Calculated properties

When rhombohedral Ni3Se2 [R32] is calculated with r²SCAN, the lattice parameter a (hexagonal setting) is 5.979 Å and the lattice parameter c (hexagonal setting) is 7.205 Å.